Calculated properties

anatase TiO2 (I41/amd) with H on 1.56% of the O sites (9.1×10²⁰ cm⁻³), periodic array of neutral dopants, at the undoped r2SCAN lattice, no spin-orbit coupling by TASK on r2SCAN geometries (remark: not checked against measurements) -> free-electron-to-donor ratio n/ND 1
rutile GeO₂ (P4₂/mnm), complex of substitutional Ga on the Ge site and substitutional Al on the Ge site (Ga_{Ge}–Al_{Ge}), charge 0, spin 1, about Cs symmetry, nucleus: Ga with 6 O at 1.87 to 2.06 Å, part of the defect, 2.06 Å from the atom with the most spin by DD-PBE0 on HSE06 geometries (remark: the isotropic part lacks core polarization) -> isotropic hyperfine parameter a(⁶⁹Ga) -36.2 MHz, b(⁶⁹Ga) (axial hf term, A∥ = a + 2b) -0.78 MHz
triply charged cation [In(C₆H₁₈N₄)(H₂O)₂]³⁺ in water, octahedral, singlet, ligand bound by 4 amine N; ligand, in any protonation state: triethylenetetramine by ωB97M-V/SMD//B3LYP-D4 with 12 explicit outer waters -> Σq_IAO(outer H2O) 0.54 e
a-InGaZnO₄ (cooling rate 270 K/ps), H atom (of a hydroxyl; nearest O at 1.005 and 1.62 Å; its O has Zn at 2.04 Å (which has 4 O), In at 2.15 Å (5 O), In at 2.28 Å (4 O)) at interstitial H (charge -1; as a hydroxyl; nearest metals In at 2.4 Å, In at 2.6 Å, Zn at 2.6 Å, Zn at 2.8 Å and Ga at 2.9 Å) by DFT (r2SCAN) (remark: such values missed their lab check, which had only other elements; a learned potential made the glass; it may ionize in a larger cell; metals trap two of the electrons, and in HSE06 such forms are almost never as stable as charge +1; includes a lasting rearrangement of the glass) -> ²H quadrupolar coupling constant (C_Q) 0.182 MHz, electric field gradient asymmetry parameter 0.08
Cu (Fm3̄m), cleavage along a (111) plane doped with Ag at Cu sites, 9.04 Ag atoms/nm² (1 per 2 primitive surface cells), charge-neutral supercell, cleaved between atomic layers 2.06 Å apart by r2SCAN+rVV10 on r2SCAN geometries (remark: not checked against measurements) -> Griffith work of fracture after relaxation (both fracture surfaces together) 3.03 J m⁻²
gaseous PtCl2(PMe3), name: dichloro(trimethylphosphine)platinum by binary-encounter-Bethe (BEB) theory on Hartree-Fock orbitals with an ωB97M-V threshold (remark: not checked against measurements) -> σ_max (total electron-impact ionization) 23.6 Å², energy of the electron-impact ionisation cross-section maximum 74 eV
gaseous Mn(iPr-amd)2⁺, cation of: bis(N,N'-diisopropylacetamidinato)manganese by ωB97M-V//ωB97X-D3(BJ) -> ground-state spin multiplicity (2S + 1) 5
single Sr atom on free-standing ML h-BN with an N-rich 5-7 tilt grain boundary (N-N bonds, misorientation 21.8°), adsorption site on approach from below by r2SCAN+rVV10 -> Bader charge on the Sr atom 1.53 e, μ_Sr (Hirshfeld) 0.00 Bohr magnetons, spin moment of the whole cell (N↑ − N↓) 0.0 Bohr magnetons, distance of closest approach between Sr and N atoms 2.26 Å, distance of closest approach between Sr and B atoms 2.87 Å
amorphous InGaZnO₄ with one added Pt atom, charge state q = +4, electron chemical potential at midgap, average over the cells' most stable sites by DD-PBE0 on r2SCAN geometries (remark: not checked against measurements; a learned potential made the glass) -> E_sol (ref. free Pt atom) -4.49 eV
O on N's site with added H near the interface of pseudomorphic Al0.25Ga0.75N on GaN(0001), 3.4 Å into the Al0.25Ga0.75N from interface 1, the Ga face, (0001), of GaN against Al0.25Ga0.75N by HISS (remark: one site in one model; its depth differs with its charge; the same calculation in HSE06 missed its lab check) -> Fermi level position above the GaN VBM where the stable charge state changes between +2 and 0 2.90 eV
H adatom on CH₃-precovered (6.5 per nm²), Si-terminated tetragonal MoSi₂(112), 1.24 nm² of surface per periodic cell by rev-vdW-DF2 (remark: the surface itself rearranges; an adsorbed state may be short-lived; the layer has a lower arrangement that the search missed; may include a further rebuilding of the surface) -> minimum adsorbate–surface H–Mo distance 1.74 Å
amorphous mixed oxide of indium, gallium and zinc in the atomic proportions 3:2:1, O atom (bonded to 3 In and 1 Zn; 3.81 Å from the defect) at an O vacancy with one H 3.5 Å away (charge -1; as H on metal; the missing O was bonded to 1 Ga and 3 Zn; the metals nearest to the vacant site are Zn at 1.5 Å, Ga at 1.7 Å, Zn at 2.0 Å, In at 3.3 Å and Ga at 3.5 Å) by LAK on r2SCAN geometries (remark: such values missed their lab check; a learned potential made the glass; metals trap two of the electrons, and in HSE06 such forms are almost never as stable as charge +1) -> ¹⁷O quadrupolar coupling constant C_Q 3.25 MHz